Calculated properties

Task: estimate the PBE0-D3(BJ)//ωB97X-D3(BJ) result for the product complex of the gas-phase ligand exchange Pt(acac)2 + Al(CH3)3 → Pt(acac)(CH3) + Al(acac)(CH3)2 (singlet; acac: acetylacetonate) (remark: not checked against measurements).
Answer: enthalpy at 298 K relative to the separated reactants -290.1 kJ/mol

Q: What does r²SCAN ΔSCF on r²SCAN+rVV10 geometries give for a Cl atom (in Cl5Si2; bonded to Si; one of 5 alike) of reacted Si2Cl6 (split into Cl5Si2 (on Ni) and Cl (on Al and Ni)) on bare NiAl(110) (coverage 1.08 per nm²) (remark: not checked against measurements; other products may be lower)?
A: The core-level Cl 2p3/2 binding-energy shift (relative to Cl bonded to Si in gaseous Si2Cl6, after adding the adsorbate-free surface's work function) is -1.86 eV, the initial-state part of the Cl 2p3/2 shift (relative to Cl bonded to Si in gaseous Si2Cl6, after adding the adsorbate-free surface's work function) is -0.21 eV and the final-state (screening) part of the Cl 2p3/2 shift (relative to Cl bonded to Si in gaseous Si2Cl6, after adding the adsorbate-free surface's work function) is -1.65 eV.

Task: estimate the HSE result for a defect pair of H in an interstitial position and a Ga monovacancy in IGZO (#10) (ordered cation arrangement, net magnetization 1 μB (q = -1), 0 μB (q = -2)) (remark: one charge is never the lowest (negative U); such energies were too low in their lab check).
Answer: vertical emission energy if radiative (electron capture at charge -1) 0.57 eV, vertical photoionization energy (electron release from charge -2) 2.47 eV, vertical emission energy if radiative (hole capture at charge -2) 0.55 eV and vertical photoionization energy (hole release from charge -1) 2.45 eV

Task: estimate the ωB97M-V/SMD//B3LYP-D4 result for the aqueous oxidation of the Si-H bond of Si(OSiH3)(SiH3)2-H (a cluster model of silicon's native oxide) by peracetic acid (1 M etchant, +3 explicit H2O, multi-step oxidation) (remark: this method missed its lab check).
Answer: gas-phase electronic part of the Gibbs energy barrier at 25 °C 93.8 kJ/mol, continuum solvation part of the Gibbs energy barrier at 25 °C -47.9 kJ/mol, zero-point part of the Gibbs energy barrier at 25 °C 1.7 kJ/mol, thermal enthalpy part of the Gibbs energy barrier at 25 °C -2.0 kJ/mol and entropic (-TΔS) part of the Gibbs energy barrier at 25 °C 60.4 kJ/mol